Calculated properties

1. Co (P63/mmc), S migration by the interstitial mechanism, ferromagnetic, at the highest saddle for diffusion in three dimensions, S next to 9 Co: RPBE d_min(S-Co) 1.94 Å, distance between the S atom and the closest Co site of the perfect lattice 1.45 Å, jump length λ of the sulfur atom 1.79 Å